Formula	Method	Remark	Penetration barrier through the sheet from the most stable site [eV]
one Fe atom on suspended single-layer 1H-MoSe2 with a vacancy cluster of one Mo plus its six nearest-neighbour Se atoms	r2SCAN+rVV10	not checked against measurements; the empty opening is metastable; assumes that the spin changes freely; leaving the opening costs more; a lower state that displaces an atom of the sheet isn't counted	0.48